With GGA-PBEsol, we obtain for hexagonal ordered Cs$_2$KSb$_{0.5}$P$_{0.5}$ (P-6m2, No. 187) (remark: doubtful: the gap is so narrow that the bands may be inverted) a hole mass (harmonic mean over directions) of 1.325 m_e.

With r²SCAN, we obtain for Zn3Se2Te (P3m1) a hole mass (harmonic mean over directions) of 0.272 m_e.

Calculations on rhombohedral ordered PbS$_{0.2}$Se$_{0.4}$Te$_{0.4}$ (R-3m, No. 166) (R-3m site ordering, fraction of unlike pairs = 43%) with r²SCAN (remark: doubtful) yield a hole mass (harmonic mean over directions) of 0.144 m_e.

Calculations on monoclinic Al$_5$InSb$_6$ (Pm, No. 6) (biaxially strained by -0.5% in the (001) plane) with DFT-LDA yield a hole mass (harmonic mean over directions) of 0.160 m_e.

Calculations on monoclinic LuCd$_2$SbO$_6$ (C2/m, No. 12) with mBJ (remark: doubtful) yield a hole mass (harmonic mean over directions) of 2.774 m_e.

Calculations on monoclinic AlGaInTe$_3$ (Cm, No. 8) (biaxially strained by +0.8% in the (001) plane) with rev-vdW-DF2 yield a hole mass (harmonic mean over directions) of 0.574 m_e, an energy relative to the unstrained cell of 0.660 meV/atom and a mean in-plane stress, positive in tension of 0.431 GPa.

With r²SCAN+rVV10, we obtain for orthorhombic CaLi$_2$PH (Cmcm, No. 63) a hole mass (harmonic mean over directions) of 0.436 m_e.

Calculations on monoclinic C$_{30}$H$_{18}$ (C2/c, No. 15) (6 GPa) with rVV10 yield a hole mass (harmonic mean over directions) of 1.005 m_e.